bare Ru(0001) versus methylated amorphous SiO2 (a model of SiOCH), with 2.8 Si-CH3 and 1.4 OH per nm², initial uptake of RuO4 after the inhibitor N,N-dimethylaniline (100 Pa; a layer with a one-molecule gap in each cell wherever it stays), precursor pressure of 10 Pa | transition-state theory on optB88-vdW//r2SCAN+rVV10 (no better than guessing on published processes) (remark: r2SCAN+rVV10 missed its lab check on sticking probabilities; first steps on ideal surfaces, not a film's selectivity; one patch of a glass that a learned potential made; the slab may have a lower form; this approach missed its lab check on selectivity; uptake on Ru(0001) may be too high; uptake on SiOCH may be too low) | log10 of the uptake rate on Ru(0001) over that on SiOCH (150 °C) 12.0 | log10 of the uptake rate on Ru(0001) over that on SiOCH (250 °C) 10.5 | log10 of the uptake rate on Ru(0001) over that on SiOCH (350 °C) 9.5